| compound | space group | system | method | remark | result |
|---|---|---|---|---|---|
| amorphous InGaZnO_x (In/Ga/Zn molar ratio 1/1/4) | - | O atom (bonded to 4 Zn at 1.91 to 1.98 Å), defect-free, melt-quenched sample 6 | HSE06 on r²SCAN geometries | such values missed their lab check; a learned potential made the glass | quadrupole coupling C_Q of ¹⁷O -3.10 MHz |
| a-Si:H supercell of composition H₁₂Si₁₀₈ (hydrogen atomic fraction 10%) | - | one Kr atom, at one cell's bottleneck, in a ring of 16 Si atoms, centred 1.36 Å from the nearest atom of the undisturbed glass, closest contact Kr to H 2.31 Å | transition-state theory on r²SCAN+rVV10 | not checked against measurements; a learned potential made the glass; uncertain by an order of magnitude or more; a real film may be far more permeable | log10 of the permeability in mol/(m s Pa) (that cell's, dilute gas, 25 °C) -56.7; log10 of the permeability in mol/(m s Pa) (that cell's, dilute gas, 200 °C) -41.1; log10 of the permeability in mol/(m s Pa) (that cell's, dilute gas, 400 °C) -33.1 |
| HfC | Fm-3m | Nb migration by the interstitial mechanism | DFT-r2SCAN | - | Bader charge of Nb (in the lowest state) 1.19 e; magnetic moment of Nb (in the lowest state) 0 μB; relaxation volume (in the lowest state) 28.3 Å³; shortest Nb-C distance (in the lowest state) 2.02 Å; shortest Nb-Hf distance (in the lowest state) 2.47 Å |
| N vacancy near the interface of pseudomorphic Al₀.₅Ga₀.₅N on GaN(0001) | - | 4.1 Å into Al₀.₅Ga₀.₅N from interface 2, N-face (0001̄) GaN against Al₀.₅Ga₀.₅N, site bonded to 2 Al + 2 Ga | DFT-HSE06 | one site in one model | net spin moment (charge state +1) 0.00 μB; shortest distance across the vacancy, Ga-Ga (charge state +1) 3.09 Å |
| antipolar orthorhombic Pbca Hf₀.₂₅Zr₀.₇₅O₂ with a gallium cation fraction of 6.25% and a compensating oxygen-vacancy concentration of 1.56% of O sites | - | zero pressure, one Zr₂₃Hf₇Ga₂O₆₃ SQS | r²SCAN+rVV10 | - | effective coordination number of O 3.4; mean bond length of O 2.129 Å |
| reaction Ni(CH2CHCH2)(Cp)* → Ni(CH2CHCH2)* + (Cp)* on Ni-terminated δ-Ni2Si(100) (axes b < a < c) precovered with 22.9 Ni per nm² | - | slab cell with a surface area of 1.05 nm² | optB88-vdW//rev-vdW-DF2 | the same calculation in rev-vdW-DF2 missed its lab check on clean surfaces' barriers; the program warned about an electronic state | energy of the transition state relative to the gas-phase reactant -3.58 eV |
| zircon (ZrSiO₄) | - | O vacancy adjacent to a P-for-Si substitution, charge 0, spin 1/2, about Cs symmetry, nucleus: O with 1 Si at 1.63 Å and 2 Zr at 2.12 to 2.28 Å, 5.77 Å from the atom with the most spin | r²SCAN on HSE06 geometries | - | quadrupole coupling eQVzz/h of ¹⁷O -2.77 MHz; net spin on the atom (in its Voronoi cell) 0.008 electrons |
| boron nitride | F4̄3m | vanadium-for-B substitution, charge +1, spin 1/2, about D2d symmetry, nucleus: B with 4 N at 1.56 to 1.57 Å, 3.62 Å from the atom with the most spin, mean of 2 alike | DFT-HSE06 | in a test radical the isotropic part was over 25% off the all-electron value | isotropic ¹¹B hyperfine coupling a 0.03 MHz; axial ¹¹B hyperfine coupling b (A∥ = a + 2b) 0.54 MHz |